Calculated properties

| formula | case | theory | remark | result |
|---|---|---|---|---|
| low-cristobalite SiO₂(101) covered with OCH₃ at an areal density of 4.9 nm⁻² | C atom (in CH3; bonded to 3 H, and to C of the surface) of reacted AlMe2Cl (split into CH3AlCl (on O) and C2H6 (with CH3 from the slab, with no bond to the surface)), θ = 0.61 nm⁻² | PBEsol ΔSCF on r²SCAN+rVV10 geometries | not checked against measurements; other products may be lower | C 1s photoelectron binding-energy shift ΔE_b, taking C bonded to 3 H and Al in gaseous AlCl(CH3)2 as zero -1.00 eV |
| hydroxylated monoclinic HfO₂ (001) facet with 7.6 μ-OH groups per nm² | C atom (in C8H25HfN4; bonded to 3 H and N; C-N 1.47 Å; one of 2 alike) of reacted Hf(NMe2)4 (turned into C8H25HfN4 (with H from the slab, on Hf and O)), θ = 0.95 nm⁻² | PBEsol ΔSCF on r²SCAN+rVV10 geometries | not checked against measurements; other products may be lower | carbon 1s core-electron binding-energy shift relative to C bonded to 3 H and N in gaseous Hf(NMe2)4, averaged over 8 such atoms -0.96 eV |